Computed values

a-GaZnO (Ga:Zn = 1:1), O atom (of a hydroxyl; neighbours Zn at 1.91 Å (which has 4 O), Zn at 1.99 Å (4 O), Ga at 2.35 Å (5 O); H at 0.993 Å; 0.99 Å from the defect) at interstitial H (charge +1; as a hydroxyl; nearest metals Zn at 2.2 Å, Zn at 2.5 Å, Ga at 2.7 Å, Zn at 2.7 Å and Ga at 2.8 Å) by HSE06 ΔSCF on r²SCAN geometries (remark: a learned potential made the glass; includes a lasting rearrangement of the glass; without the cell's charged background, about 0.2 eV higher per unit of positive charge) => XPS chemical shift ΔEb of the O 1s level relative to its mean in the defect-free film 1.05 eV
all-amorphous HfO2-on-Al2O3 stack, O atom (bonded to 3 Al at 1.84 to 1.92 Å and 1 Hf at 2.53 Å; 1.3 Å into the amorphous Al2O3 from the interface) in a stack by HSE06 ΔSCF (remark: atoms' shifts narrowly missed their lab check; one small model of the interface) => O 1s binding energy shift relative to the average inside the amorphous Al2O3 0.05 eV
all-amorphous Al2O3-on-SiO2 stack, O atom (bonded to 3 Al at 1.79 to 1.90 Å; 3.4 Å from the defect's centre; 3.8 Å into the amorphous Al2O3 from the other interface) at an O vacancy (charge +2; 4.4 Å into the amorphous Al2O3 from the interface) in a stack by PBEsol ΔSCF on HSE06 geometries (remark: atoms' shifts narrowly missed their lab check; one small model of the interface; includes a wider rearrangement of the stack) => ΔBE(O 1s) vs. the interior mean of defect-free amorphous Al2O3 1.10 eV, initial-state component of the O 1s binding-energy shift, referenced to the average peak position inside the pristine a-Al2O3 1.19 eV, final-state term in ΔEB(O 1s), taking the interior mean of the defect-free amorphous Al2O3 as zero -0.09 eV
all-amorphous SiO2-on-InGaZnO4 stack, O atom (bonded to 1 H at 1.02 Å and 2 Ga at 1.86 to 2.02 Å; bonded to the added H; 4.2 Å into the amorphous InGaZnO4 from the interface) at a Ga vacancy with added H (charge -2; 3.0 Å into the amorphous InGaZnO4 from the interface) in a stack by PBEsol ΔSCF on HSE06 geometries (remark: atoms' shifts narrowly missed their lab check; one small model of the interface; includes a wider rearrangement of the stack) => ΔBE(O 1s) vs. the interior mean of defect-free amorphous InGaZnO4 0.73 eV, initial-state component of the O 1s binding-energy shift, referenced to the average peak position inside the pristine a-InGaZnO4 -0.01 eV, final-state term in ΔEB(O 1s), taking the interior mean of the defect-free amorphous InGaZnO4 as zero 0.74 eV
amorphous HfO2 on monolayer WSe2, O atom (bonded to 2 Hf at 1.97 to 1.98 Å with an angle of 106°; 3.4 Å from the defect's centre; 1.9 Å into the amorphous HfO2 from the interface) at an O vacancy with added F (charge +1; 0.5 Å into the amorphous HfO2 from the interface) in a stack by HSE06 ΔSCF on HSE06+D3(BJ) geometries (remark: atoms' shifts narrowly missed their lab check; one small model of the interface; includes a wider rearrangement of the stack; atoms move off their sites) => O 1s core-level shift relative to the same atom in the defect-free structure -0.86 eV
Ge(001) with an overlayer of Al2O3, O atom (bonded to 1 Al at 1.86 Å and 2 Ge at 1.91 to 1.93 Å; 4.2 Å from the defect's centre; 0.6 Å into the amorphous Al2O3 from the interface) at a Ge dangling bond (backed by three Ge) with N in place of the Ge (charge -2; 1.2 Å into the Ge from the interface) in a stack by PBEsol ΔSCF on HSE06 geometries (remark: atoms' shifts narrowly missed their lab check; one small model of the interface) => O 1s core-level shift relative to the same atom in the defect-free structure -0.29 eV, initial-state contribution to the O 1s core-level shift relative to the same atom without the defect -0.30 eV, core-hole screening contribution to the O 1s shift with respect to the same atom in the absence of the defect 0.01 eV
pristine β-Si3N4(0001), O atom (bonded to C and Si, and to Si of the surface; O-C 1.45 Å, O-Si 1.99 Å, O-surface Si 1.65 Å) of intact adsorbed Si(OEt)4, surface concentration Γ = 0.67 nm⁻² by r²SCAN ΔSCF on r²SCAN+rVV10 geometries (remark: not checked against measurements; the surface is metastable, as it has a lower form; partly dissociated, with a bond stretched by over 18%) => O 1s BE shift from O bonded to C and Si in TEOS vapor 1.02 eV, initial-state part of the O 1s shift (relative to O bonded to C and Si in gaseous Si(OEt)4) 2.42 eV, final-state (screening) part of the O 1s shift (relative to O bonded to C and Si in gaseous Si(OEt)4) -1.40 eV
In-Ga-Zn oxide (amorphous, 1:2:1 metal atomic ratio), O atom (of a hydroxyl; neighbours Ga at 1.88 Å (which has 4 O), Ga at 2.04 Å (3 O); H at 0.972 Å; 0.97 Å from the defect) at interstitial H (charge -1; as a hydroxyl; nearest metals Ga at 2.4 Å, Ga at 2.5 Å, In at 3.1 Å, Ga at 3.3 Å and Ga at 3.3 Å) by HSE06 ΔSCF on r²SCAN geometries (remark: a learned potential made the glass; metals trap two of the electrons, and in HSE06 such forms are almost never as stable as charge +1; includes a lasting rearrangement of the glass; without the cell's charged background, about 0.2 eV higher per unit of positive charge) => XPS chemical shift ΔEb of the O 1s level relative to its mean in the defect-free film 1.89 eV
a-InGaO (In:Ga = 3:1), O atom (neighbours In at 2.17 Å (which has 5 O), In at 2.19 Å (5 O), In at 2.26 Å (4 O), In at 2.32 Å (5 O); 2.41 Å from the defect) at an O vacancy (charge 0; the missing O was bonded to 3 In; nearest metals In at 1.6 Å, In at 1.8 Å, In at 2.3 Å, Ga at 3.6 Å and In at 3.8 Å) by LAK ΔSCF on r²SCAN geometries (remark: not checked against measurements; a learned potential made the glass) => XPS chemical shift ΔEb of the O 1s level relative to its mean in the defect-free film 0.15 eV
AlN(0001) with 0.75 ML OH and 0.25 ML H2O together capping every top Al atom, O atom (bonded to Mo; accepting 2 H bonds from O; one of 2 alike) of intact adsorbed MoO2Cl2, surface concentration Γ = 1.00 nm⁻² by r²SCAN ΔSCF on r²SCAN+rVV10 geometries (remark: not checked against measurements; the slab has an unscreened polarization field; the surface is metastable, as it has a lower form; less sure, as electrons probably drifted into a level that the hole pulls down) => chemical shift ΔEb of the oxygen 1s binding energy relative to oxygen bonded to molybdenum in MoO2Cl2 vapour -2.07 eV, final-state component ΔE_final of the O 1s shift from O bonded to Mo in MoO2Cl2 gas -1.35 eV
a-InGaO (In:Ga = 2:1), O atom (neighbours Ga at 1.93 Å (which has 4 O), In at 2.11 Å (5 O), In at 2.23 Å (5 O), In at 2.31 Å (6 O); 2.26 Å from the defect) at an O vacancy holding one H (charge +1; as H on metal; the missing O was bonded to 4 In; nearest metals In at 2.1 Å, In at 2.1 Å, In at 2.4 Å, In at 2.5 Å and Ga at 3.4 Å) by LAK ΔSCF on r²SCAN geometries (remark: not checked against measurements; a learned potential made the glass; without the cell's charged background, about 0.2 eV higher per unit of positive charge) => XPS chemical shift ΔEb of the O 1s level relative to its mean in the defect-free film 0.41 eV
Si(001) with an overlayer of HfO2, O atom (bonded to 4 Hf at 2.04 to 2.41 Å; 2.6 Å from the defect's centre; 3.4 Å into the amorphous HfO2 from the interface) at an O vacancy (charge 0; 2.7 Å into the amorphous HfO2 from the interface) in a stack by HSE06 ΔSCF (remark: atoms' shifts narrowly missed their lab check; one small model of the interface) => O 1s core-level shift relative to the same atom in the defect-free structure -0.01 eV
monoclinic HfO2(010) between TiN(001) electrodes, O atom (bonded to 4 Hf at 2.09 to 2.48 Å; 2.5 Å from the defect's centre; 4.2 Å into the monoclinic HfO2(010) from the electrode's outer plane) at an O vacancy (4.4 Å into the monoclinic HfO2(010) from the electrode's outer plane) in a stack by LAK ΔSCF on r²SCAN geometries (remark: atoms' shifts narrowly missed their lab check; one small model of the interface; the stack has a lower, rebuilt form) => O 1s core-level shift relative to the same atom in the defect-free structure 0.13 eV
HfO2/SiO2 bilayer on (110) silicon, O atom (bonded to 1 Si at 1.63 Å and 1 Hf at 1.91 Å with an angle of 163°; 5.1 Å from the defect's centre; at the SiO2/HfO2 interface nearest the channel's lower face) at interstitial H (charge -1; 0.6 Å into the amorphous SiO2 from the SiO2/HfO2 interface nearest the channel's lower face) in a stack by r²SCAN ΔSCF on HSE06 geometries (remark: atoms' shifts narrowly missed their lab check; one small model of the interface) => O 1s core-level shift relative to the same atom in the defect-free structure -0.18 eV
amorphous Ga2O3, O atom (neighbours Ga at 1.85 Å (which has 4 O), Ga at 1.87 Å (4 O), Ga at 1.93 Å (4 O)), defect-free, quenched sample 6 by r²SCAN ΔSCF (remark: not checked against measurements; a learned potential made the glass) => XPS chemical shift ΔEb of the O 1s level relative to its mean in the defect-free film 0.41 eV
tetragonal SrTiO3 in I4/mcm, vanadium (V, which isn't a vacancy) on Ti's site, charge +1, atom: O with 1 V at 1.79 Å, 1 Ti at 2.15 Å and 4 Sr at 2.70 to 2.85 Å, 1.8 Å from the defect by r²SCAN ΔSCF (remark: such values missed their lab check) => O 1s BE shift referenced to the same crystallographic site in the pristine host 0.43 eV, O 1s core-level shift with respect to the site-averaged pristine bulk value 0.43 eV, initial-state component of the oxygen 1s XPS chemical shift, referenced to the same crystallographic site in the defect-free host 0.70 eV, final-state term of the O 1s CLS (referenced to the equivalent site in the defect-free bulk) -0.27 eV
hafnon (HfO4Si), La_Hf–V_O, charge +1, atom: O with 2 Si at 1.66 to 1.75 Å and 1 Hf at 2.30 Å, 4.2 Å from the defect by HSE06 ΔSCF on r²SCAN geometries (remark: such values missed their lab check) => O 1s XPS chemical shift relative to the defect-free host 1.63 eV
all-amorphous ZrO2-on-Al2O3 stack, O atom (bonded to 2 Al at 1.72 to 1.76 Å with an angle of 139°; 5.2 Å from the defect's centre; 5.5 Å into the amorphous Al2O3 from the interface) at an O vacancy (charge 0; 3.0 Å into the amorphous Al2O3 from the interface) in a stack by PBEsol ΔSCF on HSE06 geometries (remark: atoms' shifts narrowly missed their lab check; one small model of the interface; includes this model's interface dipole) => ΔBE(O 1s) vs. the interior mean of defect-free amorphous ZrO2 0.31 eV, initial-state component of the O 1s binding-energy shift, referenced to the average peak position inside the pristine a-ZrO2 -0.78 eV, final-state term in ΔEB(O 1s), taking the interior mean of the defect-free amorphous ZrO2 as zero 1.09 eV
Si0.5Ge0.5(100)-(2×1):Cl with one Cl per dimer atom, O atom (bonded to Si and Ge of the surface) of reacted O3 (split into 2 × O (on Si) and O (on Ge and Si)), surface concentration Γ = 0.82 nm⁻² by HSE06 ΔSCF on r²SCAN+rVV10 geometries (remark: not checked against measurements; one random arrangement of the alloy; other products may be lower) => O 1s binding energy minus that of O bonded to O in gaseous O3 -5.18 eV
bare Au(111), O atom (in ClMoO2; bonded to Mo; one of 2 alike) of the adsorbed product of the step MoO2Cl2 → MoO2Cl* + Cl*, coverage 0.86 per nm² by RPBE ΔSCF on r²SCAN+rVV10 geometries (remark: not checked against measurements; the real surface's full reconstruction is left out; the product may have lower forms) => O 1s BE shift (after adding the work function of the surface without adsorbates, reference: O attached to Mo in MoO2Cl2 vapor) -3.51 eV
a-InZnO (In:Zn = 1:5), O atom (of a hydroxyl; neighbours Zn at 2.04 Å (which has 4 O), Zn at 2.06 Å (4 O), In at 2.47 Å (6 O); H at 0.989 Å; 0.99 Å from the defect) at interstitial H (charge +1; as a hydroxyl; nearest metals Zn at 2.4 Å, Zn at 2.4 Å, Zn at 2.5 Å, In at 2.7 Å and Zn at 2.7 Å) by LAK ΔSCF on r²SCAN geometries (remark: a learned potential made the glass; without the cell's charged background, about 0.2 eV higher per unit of positive charge) => XPS chemical shift ΔEb of the O 1s level relative to its mean in the defect-free film 1.31 eV
m-O2Zr, La_Zr–Si_Zr, charge -1, atom: O with 1 Si at 1.67 Å, 1 Zr at 2.15 Å and 1 La at 2.39 Å, 1.7 Å from the defect by PBEsol ΔSCF on r²SCAN geometries (remark: such values missed their lab check) => O 1s BE shift referenced to the same crystallographic site in the pristine host 0.49 eV, O 1s core-level shift with respect to the site-averaged pristine bulk value 0.27 eV
bare (0001)-oriented ruthenium surface, O atom (bonded to C and Hf, and to Ru of the surface; one of 3 alike) of intact adsorbed Hf(OiPr)4, surface concentration Γ = 0.63 nm⁻² by RPBE ΔSCF on r²SCAN+rVV10 geometries (remark: not checked against measurements) => core-level O 1s binding-energy shift (relative to O bonded to C and Hf in gaseous Hf(OiPr)4, after adding the adsorbate-free surface's work function) -0.48 eV
hydroxylated hexagonal La2O3(0001) (10.0 OH/nm²), O atom (in HO2; bonded to H and O, and to La of the surface; donating an H bond to O) of the adsorbed product of the step OH* + H2O2 → OOH* + H2O, surface concentration Γ = 0.83 nm⁻² by r²SCAN ΔSCF on r²SCAN+rVV10 geometries (remark: its lab check passed, but had no case like this; one of several forms of this termination; the surface is metastable, as it has a lower form; the substrate's O line converged slowly; the product may have lower forms; a little less sure, as it converged slowly) => O 1s core-level shift with respect to the substrate line 4.31 eV, final-state contribution to the O 1s core-level shift relative to the substrate peak 1.16 eV